HfTaNbN3 (space group P3m1) by DFT (LDA) => DOS within ~0.2 eV of E_F 0.389 states/eV per atom
ZrNbSi2P2 (space group P4mm) by DFT-PBEsol => DOS within ~0.2 eV of E_F 0.237 states/eV per atom, polycrystalline shear modulus in the Voigt-Reuss-Hill approximation 82.43 GPa, Young's modulus E in the Hill approximation 211.1 GPa, elastic constant C11 294.9 GPa, elastic constant C12 82.27 GPa, elastic constant C13 86.60 GPa
TiSi2-type titanium digermanide by DFT (LDA) => DOS within ~0.2 eV of E_F 0.359 states/eV per atom
V6Ga2C (space group I4/mmm, tetragonal) by DFT-PBEsol => DOS within ~0.2 eV of E_F 0.842 states/eV per atom